Simulation summary

LDA predicts that the neutral Sb vacancy (site 2 of 3) in In7As2Sb5 (C2/m, No. 12) (42-atom cell) has a density of states within about 0.4 eV of the Fermi level of 0.532 states/eV per atom. r2SCAN predicts that Al substituting for Fe (site 6 of 6) in Fe11Co (P-6m2) (9.09% Al) has a density of states within about 0.4 eV of the Fermi level of 0.920 states/eV per atom, a spin polarisation near the Fermi level of -68.33 %, a net spin moment of the cell of 29.26 μB and a largest spin moment on one atom of 2.935 μB. r2SCAN gives Pb at the Sn position in In4Sn (C2/m, No. 12) (1 in 6) a density of states within about 0.4 eV of the Fermi level of 0.444 states/eV per atom. r2SCAN+SOC predicts that a neutral V-on-Ga antisite in VRh2Ga (P4/mmm) (32-atom cell) has a density of states within about 0.4 eV of the Fermi level of 0.674 states/eV per atom. r2SCAN+SOC gives Si at the Ga position in Hf2GaC (R3m, No. 160) (1 in 7) a density of states within about 0.4 eV of the Fermi level of 0.308 states/eV per atom. r2SCAN predicts that PtPdTeSe3 (Pc, No. 7) has a density of states within about 0.4 eV of the Fermi level of 0.274 states/eV per atom. HSE06 gives SrAgCu (I-4m2, No. 119) a density of states within about 0.4 eV of the Fermi level of 0.362 states/eV per atom. HSE06 gives C at the N position in Al2NP (P-4m2, No. 115) (1 in 8) a density of states within about 0.4 eV of the Fermi level of 0.163 states/eV per atom. vdW-DF3-opt1 predicts that the neutral Sn vacancy in Ti5In2Sn (I4/mmm, No. 139) (40-atom cell) has a density of states within about 0.4 eV of the Fermi level of 1.144 states/eV per atom. optB88-vdW predicts that Nb2C (P-3m1) has a density of states within about 0.4 eV of the Fermi level of 0.556 states/eV per atom. PBEsol gives Ga at the Fe position (next to 8 Fe) in triiron aluminide (Fe3Al) (Fm-3m, No. 225) (4.17% Ga) a density of states within about 0.4 eV of the Fermi level of 1.020 states/eV per atom, a spin polarisation near the Fermi level of -27.98 %, a net spin moment of the cell of 42.93 μB and a largest spin moment on one atom of 2.429 μB. HISS gives Ca5In2 (C2/c, No. 15) a density of states within about 0.4 eV of the Fermi level of 0.427 states/eV per atom. r2SCAN predicts that Pb at the Au position in Ca2AuAg (Fm-3m, No. 225) (1 in 8) has a density of states within about 0.4 eV of the Fermi level of 0.553 states/eV per atom. PBEsol predicts that Ru substituting for Co in W2RhCo (I4/mmm) (1 in 8) has a density of states within about 0.4 eV of the Fermi level of 0.623 states/eV per atom. HSE06 gives the neutral Pt vacancy (site 1 of 3) in La4Pt3Cu (Pmm2, No. 25) (32-atom cell) a density of states within about 0.4 eV of the Fermi level of 0.692 states/eV per atom. PBEsol gives Ag substituting for Pd (site 1 of 7) in Pd14ZnAs (Amm2) (1 in 28) a density of states within about 0.4 eV of the Fermi level of 1.110 states/eV per atom. OFR2 predicts that W at the Ta position in TaPdCu4 (F-43m, No. 216) (1 in 4) (remark: doubtful: the average over energy may be far from the value at the Fermi level itself, and can even change the other way) has a density of states within about 0.4 eV of the Fermi level of 0.494 states/eV per atom. MS-B86bl gives the neutral Hf vacancy (next to 8 Zn) in Hf4IrZn3 (Pmmm, No. 47) (32-atom cell) a density of states within about 0.4 eV of the Fermi level of 0.546 states/eV per atom. SG4 gives Si substituting for Sb (7-fold site) in Ba2SrSn2Sb4 (C2/m) (1 in 16) a density of states within about 0.4 eV of the Fermi level of 0.291 states/eV per atom. OFR2 gives a neutral native Nb interstitial in TaNbN (P-3m1, No. 164) (24-atom cell) a density of states within about 0.4 eV of the Fermi level of 0.498 states/eV per atom. HSE06 gives Nb2Rh3Zn (P4/mmm) a density of states within about 0.4 eV of the Fermi level of 0.634 states/eV per atom. SG4 predicts that Sb at the Sn position (next to 3 Ge and 1 Sn) in Sn3Ge3Si2 (Pm, No. 6) (1 in 12) (remark: doubtful) has a density of states within about 0.4 eV of the Fermi level of 0.161 states/eV per atom. LAK predicts that a neutral W-on-Mn antisite defect in WMn2 (Fd-3m, No. 227) (24-atom cell) has a density of states within about 0.4 eV of the Fermi level of 1.130 states/eV per atom. vdW-DF3-opt1 gives Ta4Al2CN (P-3m1) a density of states within about 0.4 eV of the Fermi level of 0.310 states/eV per atom.